- a single W adatom on Mo(110) under 1.5% of biaxial tension: r2SCAN+rVV10 distance to the closest Mo atom at the transition state for the easiest surface hop 2.35 Å, z_TS − z_top(clean) for the lowest-barrier hop 1.81 Å, q_Bader at the saddle point of the easiest hop -0.19 e, abs(μ_spin) on the adatom (Hirshfeld, easiest-hop saddle) 0.00 Bohr magnetons
- H_i near the amorphous-SiO2/β-Ga2O3(010) heterointerface, within amorphous SiO2, 3.4 Å off interface 1, attached to 1 O in charge state q = +1, to 1 Si in charge state q = -1: hybrid DFT (HSE06) (remark: one site in one model; one charge is only metastable; its depth differs with its charge; this method missed its lab check) thermodynamic charge-state transition energy (+1/-1) measured from the valence band top of amorphous SiO2 4.65 eV, conduction band minimum of amorphous SiO2 minus the (+1/-1) charge transition level 2.82 eV
- ruthenium metal (P6_3/mmc, #194), atomic Br_ads on the (0001) face, unreconstructed, with the B step (close-packed, with a triangular microfacet), on the vicinal (01-19) surface with terraces 10.5 Å wide on average, between A and B steps in turn, one Br per 8.1 Å of step, with Br at the step, bonded to 2 Ru of the step's edge, 1 Ru of the step's foot and 2 Ru of the terrace: DFT (PBEsol) vertical distance above the unrelaxed step edge 0.21 Å, lateral position relative to the bulk-terminated step edge (lower-terrace side positive) 2.13 Å, minimum Br-Ru distance 2.66 Å
- platinum dialuminide (Fm-3m, #225), freestanding nanowire (growth direction [100], diameter 1.15 nm), 36 atoms per unit cell, composition Al24Pt12: PBEsol on rescaled r2SCAN geometries (remark: partly reconstructed from the ideal cut) density of states at the Fermi level 0.287 states/(eV atom)
- NbAl3 (I4/mmm), Ir on Nb's site: RPBE on r2SCAN geometries (remark: not checked against measurements) Ir impurity formation energy, referenced to bulk Ir and bulk Nb 0.45 eV
- S migration toward the Si-terminated (011) face of PtSi from below, b shortest, c longest axis, 1.3 S atoms/nm², from the most stable site 2.37–4.73 Å below the surface to the most stable one up to 2.37 Å below: rev-vdW-DF2 (remark: not checked against measurements; metastable, as a structure with a displaced host atom lies lower; the saddle leads to a state with a displaced host atom; not the effective barrier, as the route passes a lower minimum that would trap the atom) energy of the saddle point relative to the starting site, without zero-point energy 0.47 eV
- glassy In2O3, O atom (bonded to 3 In; 3.26 Å from the defect) at interstitial H (charge -1; as a hydroxyl; nearest metals In at 2.5 Å, In at 2.6 Å, In at 2.8 Å, In at 2.9 Å and In at 3.3 Å): DFT (r2SCAN) (remark: such values missed their lab check; a learned potential made the glass; it may ionize in a larger cell; metals trap two of the electrons, and in HSE06 such forms are almost never as stable as charge +1) C_Q(¹⁷O) 5.01 MHz, quadrupole asymmetry parameter η 0.18
- wurtzite gallium(III) nitride, complex of Ca at the Ga position and Mn at the Ga position, net spin moment: 3 μB for charge 0, 4 μB for charge -1: HISS (remark: this method missed its lab check) ε(0/−1) − E_v 1.34 eV, E_c − ε(0/−1) 2.72 eV
- interstitial O near the interface of monoclinic HfO2(001) on amorphous SiO2, 0.3 Å into the monoclinic HfO2 from interface 2, bonded to 2 Si at charge +2, bonded to 2 Si at charge -2: hybrid DFT (HSE06) (remark: one site in one model; a metastable level; the defect moves or rebonds away from this site; this method missed its lab check) trap level E_t(0/-1) above E_V of monoclinic HfO2 2.79 eV, energy of the monoclinic HfO2 CBM above the (0/-1) defect transition level 2.89 eV, thermodynamic charge-state transition energy (0/-1) measured from the valence band top of amorphous SiO2 3.40 eV, conduction band minimum of amorphous SiO2 minus the (0/-1) charge transition level 4.07 eV, trap level E_t(-1/-2) above E_V of monoclinic HfO2 2.15 eV, energy of the monoclinic HfO2 CBM above the (-1/-2) defect transition level 3.53 eV
- polar orthorhombic (Pca21) Hf0.5Zr0.5O2 with Sr on 3.12% of the cation sites and compensating vacancies on 1.56% of the O sites, (001) film at -2% biaxial strain, one quasi-random Zr16Hf15SrO63 cell, uniform polarization reversal through the tetragonal structure: HSE06 on r2SCAN+rVV10 geometries calculated E_g (at the transition state) 5.42 eV
- (-111)-oriented monoclinic ZrO2 after surface hydroxylation (4.5 × 10¹⁴ OH/cm² in bridging sites), Hf atom (in C10H10ClHf; bonded to Cl and 10 C, and to O of the surface) of reacted HfCp2Cl2 (split into C10H10ClHf (on O) and Cl (on Zr)), coverage 0.75 × 10¹⁴ cm⁻²: r2SCAN ΔSCF on r2SCAN+rVV10 geometries (remark: its lab check passed, but had no case like this; its calibration, in a metal, may not carry over; other products may be lower; less sure for a transition metal in a compound) Hf 4f7/2 core ionization energy (relative to the vacuum level of the surface with no adsorbate, calibrated using one experimental peak) 21.57 eV
- near-interface H_i at the GaAs(110)/HfO2 interface, 1.7 Å into the amorphous HfO2 from interface 2, the lower (110) face of GaAs against HfO2, bonded to 1 O at charge +1, bonded to 1 Ga + 1 Hf at charge -1, Fermi level at the VBM of GaAs, against H2 molecules: hybrid DFT (HSE06) (remark: one site in one model; the H stays a proton, with its electrons on the stack's own atoms; not checked against measurements) ΔE_f, charge state 0 0.98 eV
- V_O + N near the Al2O3/In0.5Ga0.5As(001) interface with cation termination, 0.1 Å below interface 1 on the In0.5Ga0.5As side, top Al2O3/cation-terminated In0.5Ga0.5As(001) interface: TASK (remark: one site in one model; a metastable level in HSE06; includes a wider rearrangement of the stack; the same calculation in HSE06 missed its lab check) Fermi level position above the In0.5Ga0.5As VBM where the stable charge state changes between +1 and 0 0.73 eV, Fermi level position above the In0.5Ga0.5As VBM where the stable charge state changes between 0 and -1 0.04 eV
- (0001) face of alpha-quartz SiO2 bearing 9.7 fluorine atoms per square nanometer, etch step (*O)SiF3 + CF4(g) → *OCF3 + SiF4(g) (CF4 breaking the last Si-O back bond; once the site has reacted with 1 HF), 1.44 nm² slab model: transition-state theory on HSE06-D3(BJ)//r2SCAN+rVV10 (remark: r2SCAN+rVV10 missed its lab check on barriers) log10 of the forward rate per vacant site (s⁻¹) from the gas at a reactant partial pressure of 1 Torr and 25 °C -77.0, log10 of the forward rate per vacant site (s⁻¹) from the gas at a reactant partial pressure of 1 Torr and 250 °C -43.7, log10 of the forward rate per vacant site (s⁻¹) from the gas at a reactant partial pressure of 1 Torr and 600 °C -25.8, base-10 logarithm of the first-order rate constant in s⁻¹ for reaction of the adsorbed reactant at 25 °C -68.7
- Ga-Zn-O in the amorphous phase (Ga:Zn at. ratio 1:2), O atom (bonded to 3 Ga; 2.31 Å from the defect) at an O vacancy (charge 0; the missing O was bonded to 2 Ga and 1 Zn; nearest metals Zn at 1.5 Å, Ga at 1.9 Å, Ga at 2.4 Å, Ga at 2.9 Å and Zn at 3.2 Å): HSE06 on r2SCAN geometries (remark: such values missed their lab check; a learned potential made the glass; includes a lasting rearrangement of the glass) C_Q(¹⁷O) 5.72 MHz
- PtSSe/HfS2 heterobilayer (PtSSe on top, ordered Se-Pt-S from the bottom) under interlayer sliding from AbC AbC to AbC BcA stacking, atomic planes listed from the bottom, A/B/C for anions, layers strained to share one in-plane unit cell: r2SCAN+rVV10 (remark: not checked against measurements) cell parameter a 3.617 Å, in-plane biaxial strain of the HfS2 layer -0.29 %, equibiaxial strain of the PtSSe layer, stacked Se-Pt-S from the bottom 0.28 %, lone-PtSSe-layer potential step magnitude on this lattice 0.737 V, Δ(V_vac,top − V_vac,bottom) 36.9 mV, switchable 2D sheet polarization (half the size of the change in dipole per area normal to the plane) 0.163 pC/m
- pristine (111) facet of Al, ordered monolayer of the sulfonic acid C10H5F17O3S (R-SO3H → RSO3* + ½ H2, R = 1H,1H,2H,2H-perfluorodecyl), coverage 2.42 molecules nm⁻², 1 per surface cell: rev-vdW-DF2 (remark: this kind of calculation missed its lab check; such changes were mostly too negative; a thicker slab binds a little more weakly) work-function modification Δϕ due to the coating 0.10 eV
- α-aluminum oxide, complex of Ca at the Al position and the Cu interstitial, charge -1, spin 1/2, about C3 symmetry, nucleus: Cu with 6 O at 2.10 to 2.24 Å and 1 Al at 2.14 Å, part of the defect, 2.14 Å from the atom with the most spin: PBEsol on HSE06 geometries (remark: transition-metal guests' couplings missed their lab check; this charge is never the stable one; much of the isotropic part may be the PAW potential's error; the orbital term is left out, and may be large) isotropic hyperfine coupling constant a_iso for ⁶³Cu 1871 MHz
- ordered Hf0.5Zr0.5O2 (Pc, #7), complex of F at the O position and Y at the Zr position, polar orthorhombic phase, Hf and Zr in alternate (001) planes, charge +1, spin 1/2, on the O site with 1 Hf and 2 Zr at a mean 2.11 Å, about C1 symmetry, nucleus: O with 2 Hf at 2.05 to 2.29 Å and 1 Zr at 2.17 Å, 2.39 Å from the atom with the most spin: r2SCAN on HSE06 geometries (remark: a lower, rearranged state exists; in a test radical the isotropic part was over 25% off the all-electron value) isotropic ¹⁷O HFCC -45.1 MHz, anisotropic ¹⁷O hyperfine coupling constant b (A∥ = a + 2b) -44.2 MHz
- single manganese adatom on titanium (0001) subjected to 1.5% in-plane biaxial compression: RPBE (remark: not checked against measurements; the adatom is metastable, as it's lower once it enters or rearranges the surface; functionals disagree on its spin) adatom migration barrier for hopping in the most favourable direction 0.014 eV
- threefold-coordinated Ge atom bonded to three Si atoms near the interface of strain-relaxed Si0.75Ge0.25(001) with SiO2, 0.5 Å into the Si0.75Ge0.25 from interface 2, total charge 0, reaction: Ge• + H2O → Ge-OH + H: r2SCAN+rVV10 (remark: one path at one site in one model; the released atom ends up bonded, not free; an end point may not be fully relaxed; the products have a lower arrangement; not checked against measurements) E_TS − E_FS 0.53 eV, reaction energy (negative = exothermic) 1.25 eV
- Ge(100) (2×1) surface with two H per dimer, one on each dimer atom, reaction Ge-H* + Zr(NMe2)4 → Ge-NMe2* + ZrH(NMe2)3 (ligand's swap with surface hydrogen), lateral cell area of 1.28 nm²: RPBE//r2SCAN+rVV10 (remark: not checked against measurements) E_a, largest rise from a local minimum to a saddle point 1.38 eV, apparent activation energy (TS relative to the separated reactants) 2.01 eV, reverse activation barrier, largest minimum-to-saddle rise 0.23 eV, maximum uphill energy along the full pathway through desorption, from any state to any later one 2.01 eV
- IrF6/SiH4 process 4 IrF6 (gas) + 10 SiH4 (gas) -> Ir4Si5 (solid) + 5 SiF4 (gas) + 18 H2 (gas) + 4 HF (gas): ωB97M-V with measured sublimation enthalpies and rev-vdW-DF2's formation energy of the solid (remark: this method missed its lab check) Δ_rH(298 K) -63.37 eV
- Ru2Al3 (I4/mmm, #139), Cl randomly substituted for Al, concentration 10% on the aluminum sublattice, 6.0 per 100 sites overall: DFT (PBEsol) typical nearest-neighbour Cl–Cl separation 3.19 Å, typical d_NN(Cl→Ru) 2.32 Å, typical d_NN(Cl→Al) 2.68 Å, typical nearest-neighbour Ru–Ru separation 3.02 Å, typical d_NN(Ru→Al) 2.50 Å, typical nearest-neighbour Al–Al separation 2.69 Å